{"formula": "bare Si(100), with buckled dimers (p(2×2)) versus dried amorphous SiO2, with strained, exposed Si and 1.4 free OH per nm²", "case": "initial uptake of SiCl4 with no inhibitor, under 10 Pa of precursor", "xc": "transition-state theory on rev-vdW-DF2//r2SCAN+rVV10 (no better than guessing on published processes)", "remark": "this method missed its lab check on sticking probabilities; first steps on ideal surfaces, not a film's selectivity; one patch of a glass that a learned potential made; the limits are for a further step that takes 1 s or no time; the slab has a lower form; this approach missed its lab check on selectivity; uptake on bare Si may be too low", "log10[r_uptake(bare Si)/r_uptake(dried SiO₂)] at 400 °C (lower bound)": 2.9, "log10[r_uptake(bare Si)/r_uptake(dried SiO₂)] at 500 °C (lower bound)": 2.4, "log10[r_uptake(bare Si)/r_uptake(dried SiO₂)] at 600 °C (lower bound)": 1.1, "upper limit of log10(uptake rate on bare Si / uptake rate on dried SiO₂) at 400 °C": 5.0, "upper limit of log10(uptake rate on bare Si / uptake rate on dried SiO₂) at 500 °C": 4.7, "upper limit of log10(uptake rate on bare Si / uptake rate on dried SiO₂) at 600 °C": 4.5}